DFT results

MoCl5 adsorbed on a full inhibitor layer of FC6H4NH2 (bound by FC6H4NH2 → C6H5NF* + ½ H2; 2.7 per nm²) on W(110) (clean surface) (simulation cell cross-section 1.48 nm²) was studied in transition-state theory on optB88-vdW//r²SCAN+rVV10 (remark: not checked against measurements; each molecule is taken to wait as the bound ion; it binds more strongly between the inhibitors; the adsorbed precursor is ionized, so this holds only at about one per cell; with estimated vibrations), where its Arrhenius E$_{a}$ for molecular desorption at 400 °C equals 1.52 eV, its 250 °C rate constant for desorption as the intact molecule, as log10(k/s⁻¹) equals 2.2, its 400 °C rate constant for desorption as the intact molecule, as log10(k/s⁻¹) equals 5.5 and its 550 °C rate constant for desorption as the intact molecule, as log10(k/s⁻¹) equals 7.5.
Within transition-state theory on optB88-vdW//r²SCAN+rVV10, the reaction Mo(NMe2)3* + H2 → MoH(NMe2)2* + HNMe2 on amorphous HfO$_{2}$ surface with 6.7 OH groups per nm² after tetrakis(dimethylamido)molybdenum reacts with O-H* to form O-Mo(NMe2)3* and release dimethylamine (1.19 nm² surface unit cell, gas-phase pressure of 10 Pa) (remark: not checked against measurements; one patch of a glass that a learned potential made; the precursor's own reaction is doubtful) is found to have an Arrhenius activation energy of the reaction from the adsorbed state at 250 °C of 0.78 eV, a log10 of the first-order rate constant for reaction of the adsorbed species, in s⁻¹, at 250 °C of 3.8, a base-10 logarithm of the reverse rate coefficient in s⁻¹ at 250 °C of 7.2, an Arrhenius-form activation energy for release of the gaseous product from the surface at 250 °C of 0.64 eV, a log10(k$_{des}$/s⁻¹) of the gaseous product at 250 °C of 11.0 and a log10 of the reaction probability at 250 °C of -9.5.
The reaction CCTBA → C12H9Co2O6* + H* (by C-H scission; CCTBA = dicobalt hexacarbonyl tert-butylacetylene) at a full inhibitor layer of aniline (bound by aniline → C6H6N* + ½ H2; 1.9 per nm²) on bare Ru(0001) (1.57 nm² cell, gas at 10 Pa) was studied in transition-state theory on r²SCAN+rVV10 (remark: not checked against measurements; from a constrained structure, not a true saddle; other bonds change too; the inhibitors move aside, over an unknown barrier; the top may be a constrained point on the way into the layer; with estimated vibrations), where its log10 of the site-normalized net reaction rate in s⁻¹ at 150 °C, with competing channels neglected equals 4.1, its log10 of the site-normalized net reaction rate in s⁻¹ at 250 °C, with competing channels neglected equals 4.0 and its log10 of the site-normalized net reaction rate in s⁻¹ at 350 °C, with competing channels neglected equals 3.3.
Within transition-state theory on r²SCAN+rVV10, tetrakis(dimethylamido)hafnium adsorbed on a full inhibitor layer of pinacolborane (bound by HBpin + H* → BC6H12O2* + H2; 1.7 per nm²) on amorphous Si3N4 with 4.3 NH2 and 4.3 NH per nm² (1.16 nm² cell) (remark: not checked against measurements; one patch of a glass that a learned potential made; the slab has a lower form; with estimated vibrations) is found to have an Arrhenius E$_{a}$ for molecular desorption at 250 °C of 0.74 eV, a log10(A$_{des}$ / s⁻¹) for molecular desorption at 250 °C of 19.1, a 150 °C rate constant for desorption as the intact molecule, as log10(k/s⁻¹) of 10.2, a 250 °C rate constant for desorption as the intact molecule, as log10(k/s⁻¹) of 11.9 and a 350 °C rate constant for desorption as the intact molecule, as log10(k/s⁻¹) of 13.1.
Bis(ethylcyclopentadienyl)ruthenium adsorbed on a full inhibitor layer of benzaldehyde (bound by benzaldehyde → benzaldehyde*; 2.2 per nm²) on clean TiN(100) surface (simulation cell cross-section 1.78 nm²) was studied in rev-vdW-DF2//r²SCAN+rVV10 (remark: not checked against measurements), where its non-dissociative adsorption energy (negative if bound) equals -0.77 eV.
Bis(acetylacetonato)dicarbonylruthenium adsorbed on a full inhibitor layer of acetic acid (bound by AcOH + OH* → C2H3O2* + H2O; 0.7 per nm²) on SiOCH model surface of methylated a-SiO$_{2}$ (2.8 Si-CH$_{3}$/nm², 1.4 OH/nm²) (simulation cell cross-section 1.45 nm²) was studied in transition-state theory on rev-vdW-DF2//r²SCAN+rVV10 (remark: not checked against measurements; crowded by its periodic images; one patch of a glass that a learned potential made; the slab may have a lower form; with estimated vibrations), where its Arrhenius E$_{a}$ for molecular desorption at 250 °C equals 0.77 eV, its 150 °C rate constant for desorption as the intact molecule, as log10(k/s⁻¹) equals 9.5, its 250 °C rate constant for desorption as the intact molecule, as log10(k/s⁻¹) equals 11.3 and its 350 °C rate constant for desorption as the intact molecule, as log10(k/s⁻¹) equals 12.5.
Within transition-state theory on r²SCAN+rVV10, the reaction Hf(NMe2)4 → C8H23HfN4* + H* (by C-H scission, on the surface's metal atoms; Hf(NMe2)4 = tetrakis(dimethylamido)hafnium) at a full inhibitor layer of aniline (bound by aniline → C6H6N* + ½ H2; 3.9 per nm²), less one molecule per cell, on (110)-oriented Mo with a (2×1) superstructure of O in threefold hollows (one O per two surface Mo atoms) (1.82 nm² surface unit cell, gas-phase pressure of 10 Pa) (remark: not checked against measurements; with estimated vibrations) is found to have an Arrhenius activation energy of the reaction from the adsorbed state at 250 °C of 0.53 eV, a lg(A/s⁻¹) for the forward reaction of the adsorbed reactant, T = 250 °C of 7.8, a log10 of the first-order rate constant for reaction of the adsorbed species, in s⁻¹, at 250 °C of 2.7, a base-10 logarithm of the reverse rate coefficient in s⁻¹ at 250 °C of 10.4 and a log10 of the reaction probability at 250 °C of -8.6.
Within rev-vdW-DF2//r²SCAN+rVV10, the reaction HfCl4 → HfCl4* (between the inhibitors) at a full inhibitor layer of p-toluidine (bound by toluidine → C7H8N* + ½ H2; 4.0 per nm²), less one molecule per cell, on bare Cu(111) (1.48 nm² cell) (remark: not checked against measurements; the inhibitors move aside, over an unknown barrier) is found to have a final-state energy with products adsorbed, relative to reactants at infinite separation of -1.48 eV.
Tricarbonyl(trimethylenemethane)ruthenium adsorbed on a full inhibitor layer of butylphosphonic acid (bound by BuPO3H2 + OH* → PC4H10O3* + H2O; 4.7 per nm²), less one molecule per cell, on amorphous Ta$_{2}$O$_{5}$ surface with an OH density of 4.7 nm⁻² (simulation cell cross-section 1.27 nm²) was studied in transition-state theory on ωB97M-V//r²SCAN+rVV10 (remark: not checked against measurements; one patch of a glass that a learned potential made; the reference layer relaxed to a lower form; the slab has a lower form; with estimated vibrations), where its Arrhenius E$_{a}$ for molecular desorption at 250 °C equals 0.63 eV, its 150 °C rate constant for desorption as the intact molecule, as log10(k/s⁻¹) equals 10.1, its 250 °C rate constant for desorption as the intact molecule, as log10(k/s⁻¹) equals 11.5 and its 350 °C rate constant for desorption as the intact molecule, as log10(k/s⁻¹) equals 12.5.
The reaction Ru(chd)(CO)3 → Ru(chd)(CO)2* + CO* (Ru(chd)(CO)3 = tricarbonyl(1,3-cyclohexadiene)ruthenium) on disordered RuO2 layer on Ru(0001), with 3.8 OH per nm² (a model of ruthenium's native oxide) (1.57 nm² cell) was studied in r²SCAN+rVV10 (remark: this method missed its lab check on barriers; a lower, reacted state exists; one patch of a glass that a learned potential made), where its transition-state energy relative to the adsorbed state equals 0.85 eV.